Simulation summary

We ran B3LYP on HgSe (space group R3m) (remark: doubtful: the k-mesh, or the interpolation on it, may be too coarse) and found that its computed E_g (direct) is 0.367 eV. Measurements on HgSe (F-43m) find a band gap of 0.0 eV (zero-gap material).